GGA-PBEsol run on SnPdSe2 in R-3m finished: bulk elastic modulus = 84 GPa
MACE-MPA-0 (machine-learned potential) run on KNaZn3O4 in Cm finished: bulk elastic modulus = 73 GPa
PET-OMat-S (machine-learned potential) run on PdZr in P4/nmm finished: G_VRH = 40.54 GPa, Hill Young's modulus EH = 108.4 GPa, elastic modulus C11 = 141.6 GPa, elastic modulus C12 = 92.72 GPa, elastic modulus C13 = 89.50 GPa, elastic modulus C33 = 177.1 GPa
HSE06+BSE run on HfAs2O6F2 in P-3m1 finished: binding energy Eb of the lowest-energy direct exciton = 1.500 eV, lowest bright exciton energy = 4.888 eV, BSE refractive index at 589 nm = 1.732
PET-OMat-S (machine-learned potential) run on CoTiGe in P-62m (remark: without LO-TO splitting) finished: highest Γ-point phonon frequency = 303 1/cm
DFT-LDA run on Ga2CuAsS2 in I-4m2 finished: cell volume per atom = 19.4 Å³/atom
DFT-LDA run on stannite CdCu2SiTe4 in I-42m, +1.5% equibiaxial strain in (001) (remark: without LO-TO splitting) finished: highest Γ-point phonon frequency = 351 1/cm
r2SCAN-L run on Al2B2AsP3 in Pm finished: calculated electronic band gap = 0.96 eV
DFT-LDA run on InCu4Au in F-43m finished: enthalpy of formation = -0.03 eV/atom
HISS run on Hf5Ag in P4/mmm finished: density of states N(E) averaged over approximately EF ± 0.2 eV = 0.643 states/eV per atom
DFT-LDA run on HfV2Mo3 in Cmmm finished: density of states N(E) averaged over approximately EF ± 0.2 eV = 1.018 states/eV per atom
PET-OMat-S (machine-learned potential) run on CsI2Cl in R-3m finished: ΔH_mix relative to CsCl3 (R-3m) and CsI3 (R-3m) = 98.71 meV per atom
SevenNet-0 (machine-learned potential) run on Ge3Si2C in P3m1 finished: lowest zone-centre optic mode frequency (negative when imaginary) = 71.73 1/cm
BEEF-vdW run on 1T-SiTe2 in P-3m1 finished: calculated electronic band gap = 0.00 eV
mBEEF run on ScRhGa in P-6m2 finished: density of states N(E) averaged over approximately EF ± 0.2 eV = 0.609 states/eV per atom, mean Fermi velocity ⟨vF⟩ = 4.796 10⁵ m/s
GGA-PBEsol run on In4BP3Sb2 in Cm finished: G_VRH = 32.08 GPa, Hill Young's modulus EH = 82.35 GPa, highest phonon frequency at q = 0 for the cell used in the calculation = 655.8 1/cm, Poisson's ratio νH in the Hill approximation = 0.283, estimated Vickers hardness (empirical correlation) = 4.845 GPa, speed of sound (longitudinal, polycrystalline) = 4.470 km s⁻¹
r²SCAN run on ZnPt2Rh in P4/mmm finished: ρ(300 K) = 9.6 μΩ-cm
GGA-PBEsol run on GaAl3Te4 in Pm-3m finished: density of states N(E) averaged over approximately EF ± 0.4 eV = 0.351 states/eV per atom, highest phonon frequency at q = 0 for the cell used in the calculation = 173.8 1/cm
MN12-SX run on Fe2BaC2 in I4/mmm, +3% equibiaxial strain in (001) finished: density of states N(E) averaged over approximately EF ± 0.2 eV = 0.178 states/eV per atom
HSE12s run on SrTaIr in P4/nmm finished: cell volume per atom = 25.9 Å³/atom
r2SCAN+D3(BJ) run on SnAg2BeSe4 in I-4 (remark: doubtful: it includes the strain energy of another functional's geometry) finished: enthalpy of formation = -0.43 eV/atom
r²SCAN run on MnSi2 in P6422 finished: density of states N(E) averaged over approximately EF ± 0.2 eV = 0.273 states/eV per atom, spin polarization P close to the Fermi level = 99.92 %, highest spin magnetic moment among all atomic sites = 1.195 μB
EAM (force field) run on Ti2TaPd in P4/mmm finished: elastic modulus C44 = 82.91 GPa, Poisson's ratio νH in the Hill approximation = 0.377
HSE run on SnCdNa2Te4 in I-4 finished: calculated minimum direct band gap = 1.923 eV
PET-MAD-S 1.6 (machine-learned potential) run on SrCu2SiSe2Te2 in C2 finished: bulk elastic modulus = 33 GPa
mBEEF run on Al3MnTiZrHf in P3m1 (remark: doubtful) finished: magnetic moment per atom = 0.30 μB per atom
HSEsol run on LiGaSeS in I212121 finished: calculated minimum direct band gap = 3.688 eV
GGA-PBEsol run on Pd2RuMg in P4/mmm finished: θD from the mean sound velocity = 332.6 K
DFT-LDA run on K3NaBr4 in Cmmm finished: average electron effective mass = 0.34 m₀
PET-MAD-S 1.6 (machine-learned potential) run on K3H2F in P-3m1 finished: enthalpy of formation = -1.18 eV/atom
HSE06+BSE run on GaBiO2S in P4mm finished: BSE refractive index at 589 nm = 2.837
r²SCAN run on Pd2Rb3KH4 in Amm2, [010] axis strained uniaxially by -0.8% finished: energy difference ΔE with respect to the unstrained lattice = 0.163 meV per atom, stress along the uniaxial loading direction (positive for tension) = -0.287 GPa